DFT results

Sr2AuZn (R3m, No. 160); PET-OMat-S (machine-learned potential); bulk elastic modulus 19 GPa
SrLuCuS3 (Cmcm); PET-OMAD-S (machine-learned potential); modulus of rigidity (Hill average) 21.94 GPa; polycrystalline Young's modulus (Hill) 58.30 GPa; Poisson's ratio ν_H in the Hill approximation 0.329; polycrystalline longitudinal sound velocity 3.875 km/s; polycrystalline transverse sound velocity 1.956 km/s; θ_D^el 239.0 K
LaCu2P2 (I4/mmm, No. 139); PET-OMat-S (machine-learned potential); enthalpy of formation -0.75 eV atom⁻¹
scandium monosulfide (ScS) (P63/mmc, No. 194); r²SCAN (remark: without LO-TO splitting); highest optical phonon frequency at Γ 312 1/cm
Be2Cd3Se2Te3 (Imm2), at 2 GPa; GGA-PBEsol; frequency of the lowest Γ-point optical mode (negative values denote imaginary frequencies) 20.58 1/cm
Ga5Al2SbAs6 (R3m, No. 160), +2% uniaxial strain along [11-20]; GGA-PBEsol; a 4.053 Å; cell length c 69.27 Å; ρ_calc 4.860 g/cc; average nearest-neighbour interatomic distance 2.465 Å; min. Sb–1NN distance 2.565 Å; longest Sb bond length in the first coordination shell 2.639 Å
HfTaN (P4/nmm, No. 129); r²SCAN; calculated bandgap energy 0.00 eV
HfV2C2N (P3m1, No. 156), on the lattice of HfTi2C2N; GGA-PBEsol; ρ_0λ along c 40.71 10⁻¹⁶ Ω m²
Cu2InGaSe3S (P1); HSE; ρ_calc 5.324 g/cc; average nearest-neighbour interatomic distance 2.379 Å; a 5.660 Å; b-axis lattice constant 5.672 Å; cell length c 6.900 Å; average Ga-site bond length (4 nearest neighbors) 2.401 Å
Y3Li2Ag (P4/mmm, No. 123); r²SCAN; ρ(300 K) 28.8 micro-ohm cm
chalcopyrite copper gallium telluride; GGA-PBEsol; mean atomic volume 26.8 A^3/atom
TbAgTe2 (P-421m), at 1.5 GPa; GGA-PBEsol; a 6.889 Å; cell length c 9.270 Å; ρ_calc 7.880 g/cc; average nearest-neighbour interatomic distance 2.874 Å; min. Ag–1NN distance 2.849 Å; longest Ag bond length in the first coordination shell 2.852 Å
GaAl3N3As (Amm2), on the lattice of GaAl3N3P; LDA; D(E) averaged from about 0.2 eV below to about 0.2 eV above E_F 0.080 states/eV per atom
Mg2Y3Sn (P-3m1, No. 164); optB86b-vdW; D(E) averaged from about 0.2 eV below to about 0.2 eV above E_F 0.732 states/eV per atom
Ti3MoCN3 (R3m); PET-MAD-S 1.6 (machine-learned potential); elastic constant C44 162.1 GPa; Poisson's ratio ν_H in the Hill approximation 0.277; polycrystalline longitudinal sound velocity 8.459 km/s; polycrystalline transverse sound velocity 4.697 km/s; θ_D^el 727.7 K
ordered BeS0.5Se0.5 (P-4m2, No. 115); GGA-PBEsol; calculated lowest direct bandgap 2.535 eV
In3Al2P2As3 (R3m); r²SCAN; frequency of the lowest Γ-point optical mode (negative values denote imaginary frequencies) 37.12 1/cm
Cd4SSeTe2 (Pmm2, No. 25); LDA; D(E) averaged from about 0.2 eV below to about 0.2 eV above E_F 0.375 states/eV per atom
Ag2Al2S3Te (C2, No. 5); GGA-PBEsol; ε_s 9.3
NbW2Pd3 (P4/mmm, No. 123); r²SCAN; enthalpy of formation 0.00 eV atom⁻¹
Ag4Zn2Ge (Cmmm); r²SCAN; ρ_calc 8.708 g/cc; average nearest-neighbour interatomic distance 2.676 Å; a 7.187 Å; b-axis lattice constant 7.986 Å; cell length c 4.219 Å; average Ge-site bond length (12 nearest neighbors) 2.817 Å
Ni3Sb (P63/mmc, No. 194); r²SCAN-L; calculated bandgap energy 0.00 eV
HgSc4As4Se (R3m, No. 160), -3% uniaxial strain along [11-20]; GGA-PBEsol; mean atomic volume 27.6 A^3/atom
ordered ZnS0.8Te0.2 (I-4, No. 82); OFR2 (remark: doubtful: it includes the strain energy of another functional's geometry); enthalpy of formation -0.80 eV atom⁻¹